compound & case & theory & remark & mean bond angle at the anions that join octahedra [degrees] \\
\hline
8-formula-unit perovskite CaTiO$_3$ cell containing 2 Nd in place of Ca and 1 vacant Ca site & lowest arrangement found, stress-free, space group Pmm2, pseudocubic axes a ≤ b ≤ c & DFT (PBEsol) & not checked against measurements; the perovskite cell's tilts and polarity may come from its cation order & 154.7 \\
perovskite-type CaTiO$_3$ in which 1 Ca are replaced by La and 1 Ca by K, per 8 formula units & lowest arrangement found, stress-free, space group R3, pseudocubic axes a ≤ b ≤ c & r²SCAN+rVV10 & not checked against measurements; the perovskite cell's tilts and polarity may come from its cation order & 157.2 \\